Computed values

At the B2GP-PLYP-D3(BJ)//ωB97X-D3(BJ) level, the unimolecular decomposition of ReOF4(g) to ReF4(g) and O(g) (remark: not checked against measurements) shows a bond strength (BDE, 0 K) of 6.51 eV.
According to r2SCAN+rVV10 on rescaled r2SCAN geometries, O bound to the Ni vacancy in cubic trinickel aluminide (Pm-3m) (remark: not checked against measurements; run without spin, though r2SCAN would give the crystal moments) has a log10 of the vacancy-to-host-atom ratio at which half of the oxygen is trapped at 100 °C of -18.2, a log10 of the vacancy-to-host-atom ratio at which half of the oxygen is trapped at 400 °C of -10.4 and a log10 of the vacancy-to-host-atom ratio at which half of the oxygen is trapped at 800 °C of -6.8.
According to PBEsol + Kubo-Greenwood, randomly placed F atoms on Rh sites in RhAl (Pm-3m) (2.8 per 100 lattice sites, or 6% of the Rh sites, atoms at rest, averaged over directions) (remark: not checked against measurements; many defects may have changed form on relaxing) has a residual electrical resistivity of 75.6 μΩ·cm and a specific residual resistivity of the defects ρ0/c of 27 μΩ cm per % of sites.
At the r2SCAN-D4//ωB97X-D3(BJ) level, the gas-phase formation of AlH(NH2NH)(CH3) and CH4 from AlH(CH3)2 and N2H4 by protonolysis (remark: the same calculation in ωB97M-V missed its lab check on activation energies) shows an activation enthalpy ΔH‡ at 298 K for the singlet pathway from isolated reactants of -6.9 kJ/mol.
At the PBEsol + Boltzmann transport with a constant mean free path level, C15 LaPt2 (Fd-3m) (cell and coordinates from the r²SCAN meta-GGA) (remark: not checked against measurements) shows a three-axis average of the transverse orbital MR at a field-mean free path product of 100 T nm of 1.8 %, a three-axis average of the transverse orbital MR at a field-mean free path product of 1000 T nm of 67 %, a longitudinal orbital MR ratio [ρ(B) − ρ(0)]/ρ(0) at Bℓ = 100 T nm, three-axis mean of 0.62 % and a longitudinal orbital MR ratio [ρ(B) − ρ(0)]/ρ(0) at Bℓ = 1000 T nm, three-axis mean of 14 %.
According to RPBE//r2SCAN+rVV10, the etch step (*Ge)3GeF + HF(g) + H2O(g) → (*Ge)2GeF2 + *GeH + H2O(g) (HF breaking the Ge-Ge back bond, with H2O as the proton's relay) on H-terminated Ge(111) (one H per surface Ge atom) (simulation box with 1.25 nm² in-plane area) (remark: not checked against measurements) has a total adsorption energy of the two co-adsorbed reactants (negative for exothermic adsorption) of -0.44 eV, an E(separated products) − E(separated reactants) of 0.75 eV, a reaction energy ΔEr (free reactants to adsorbed products, desorption excluded) of 0.72 eV and a desorption energy of the gas-phase product of 0.04 eV.
At the r2SCAN + defect scattering theory level, off-center O on Ni's site in NiSi2 (Fm-3m) (remark: not checked against measurements; the real crystal may never be dilute in its defects) shows a specific residual resistivity (dilute limit) of 35.2 μΩ cm per at.%.
According to r2SCAN+rVV10, SiH3(NiPr2) on hydroxylated wurtzite ZnO (10-10) with 3.0 on-top OH, 3.0 bridging OH and 3.0 co-adsorbed H2O molecules per nm² (molecular adsorbate, areal density 0.75 nm⁻²) (remark: at best metastable, as a reacted form is lower in r2SCAN+rVV10) has a shortest H-bond distance r(H···N), surface O-H donor of 2.04 Å, a largest change in Si-N bond length on adsorption of 0.020 Å and a largest change in C-N bond length on adsorption of 0.014 Å.
At the CCSD(T)//ωB97X-D3(BJ) level, gaseous ZnMe(O2CH) (name: (formato)(methyl)zinc) (remark: not checked against measurements) shows a vertical IE of 10.52 eV, an adiabatic ionization energy of 9.82 eV, an AEA of 0.04 eV and a vertical detachment energy of the anion of 1.19 eV.
According to r2SCAN+rVV10, the reaction Si-O + NH3 → Si-NH2 + H-O of one molecule with one Si-O bond in a-SiO2 (site selected as typical, Si–O distance 1.61 Å, first shell of 4 O for the attacked Si and 2 Si for the leaving O, Si–O–Si = 158°) (remark: a learned potential made the glass) has a transition-state ΔZPE with respect to the free molecule and the bare glass of 0.02 eV and a change in zero-point energy on reaction (from the free molecule and the empty glass) of 0.09 eV.
At the optB88-vdW//rev-vdW-DF2 level, AlH3(N(CH3)3) adsorbed on Al/Ni-terminated NiAl(110) precovered with 1.8 (Cp) per nm² (slab area 1.64 × 10⁻¹⁴ cm² per cell) (remark: the same calculation in rev-vdW-DF2 missed its lab check on clean surfaces) shows an energy of adsorption (negative = exothermic) of -1.79 eV.
At the ωB97M-V//PBE0-D3(BJ) level, the gas-phase reaction [LuBr3]2 → 2 LuBr3 (remark: not checked against measurements) shows a ΔH_diss at 298 K of 209.6 kJ/mol, a Gibbs free energy change of the reaction at 298 K and 1 bar of 156 kJ/mol, a Gibbs free energy change of the reaction at 500 K and 1 bar of 117 kJ/mol and a Gibbs free energy change of the reaction at 700 K and 1 bar of 77 kJ/mol.
At the RPBE level, cubic silicon (Fd-3m) (isotropic in-plane tensile strain, (100) orientation, out-of-plane lattice spacing optimized) shows a true stress averaged over the two in-plane directions at ε_biax = 12% of 13.1 GPa, a true stress averaged over the two in-plane directions at ε_biax = 14% of 14.1 GPa, a true stress averaged over the two in-plane directions at ε_biax = 16% of 14.5 GPa and a true stress averaged over the two in-plane directions at ε_biax = 18% of 14.5 GPa.
According to HSE06 (relaxed in HSE06), an O vacancy in amorphous Ga-Zn oxide (Ga:Zn = 1:1) (162-atom sample no. 5) (remark: a learned potential made the glass; not checked against measurements; the RPA puts such levels lower in energy; corrected for the glass's own relaxation) has a thermodynamic (+2/0) level measured downwards from the conduction band minimum, with the site optimized separately for each charge state of 0.21 eV.
At the ωB97M-V//ωB97X-D3(BJ) level, the gas-phase dissociative ionization e⁻ + Se(NMe2)(OH) → Se(NMe2) + OH⁺ + 2 e⁻ (remark: not checked against measurements) shows a 0 K thermochemical threshold energy of 15.55 eV.
According to optB88-vdW//rev-vdW-DF2, the reaction Mo((CH3)3CNH)(NH3)* → Mo((CH3)3CN)(NH3)* + H* on Mo/N-terminated β-Mo2N(001) (remark: this method puts whole depositions too far uphill) has a ΔE of reaction with adsorbates at infinite separation of -0.13 eV.